| compound | symmetry | functional | remark | enthalpy of mixing ΔH_mix from the Pmm2 end members Y2Sc3In3N8 and Y2Sc3Al3N8 [meV atom⁻¹] |
|---|---|---|---|---|
| Y2Sc3Al2InN8 | Pmm2 | DFT-PBE | doubtful: the cell and its end members may not have kept one structure | 12.86 |